DFT results

When the band of the O-H stretch of hydrogen-bonded OH2 bonded to Y (one mode per cell) at the reacting site before the step Y-O-H* + HfCl4 → Y-O-HfCl3* + HCl (earlier: YCp3 binds at O-H and loses Cp as CpH, then H2O replaces the grafted group's Cp with OH, releasing CpH (twice)) on α-cristobalite SiO2(101) with 4.9 single silanols per nm² (1.6 nm² cell) is calculated with r2SCAN+rVV10 (remark: one OH had gained or lost an atom beforehand, which the equation doesn't show), the average length of the bonds undergoing the stretching vibration is 0.991 Å and the d(H···O) is 1.70 Å.